Simulation summary

When N$_{O}$-Hf$_{La}$ in A-La$_2$O$_3$ (charge +1, spin 1/2, on the O site with 6 La at a mean 2.73 Å, about C1 symmetry, nucleus: La with 6 O at 2.35 to 2.75 Å and 1 N at 2.82 Å, 2.82 Å from the atom with the most spin) is calculated with HSE06 hybrid DFT (remark: this charge is never the stable one; the isotropic part lacks core polarization), the smallest-magnitude principal value of the ¹³⁹La hyperfine tensor is 2.08 MHz, the ¹³⁹La A-tensor principal component (intermediate in magnitude) is 2.66 MHz and the ¹³⁹La A-tensor principal component (largest in magnitude) is 44.0 MHz.